First-principles data

With r2SCAN meta-GGA, we obtain for Ni substituting for Pt (next to 2 Pt, 4 Si, 4 Ti and 2 Zr) in ZrTiPt2Si2 [Pmc21] (1 in 8) a length of lattice vector a of 3.841 Å, a length of lattice vector b of 7.410 Å, a c-axis lattice parameter of 6.486 Å, a ⟨d⟩ from the doped site to its 12 NNs of 2.740 Å and a relative change in volume per atom of -1.276 %.
Calculations on RuPt12Pd3 [P4/mmm] with r2SCAN meta-GGA yield a length of lattice vector a of 3.915 Å and a c-axis lattice parameter of 15.73 Å.
Calculations on DyAgAu4 [I-4m2, No. 119] with DFT (PBEsol) yield a length of lattice vector a of 5.446 Å, a c-axis lattice parameter of 7.745 Å, a volumetric mass density of 15.30 g cm⁻³, an average nearest-neighbor distance of 2.874 Å and an average distance from Au to its 6 nearest neighbors of 2.728 Å.
With r2SCAN meta-GGA, we obtain for C substituting for N (site 3 of 3) in Sc3In2AlN6 [P-3m1] (1 in 18) a length of lattice vector a of 3.207 Å, a c-axis lattice parameter of 15.39 Å, a ⟨d⟩ from the doped site to its 6 NNs of 2.232 Å and a relative change in volume per atom of 0.711 %.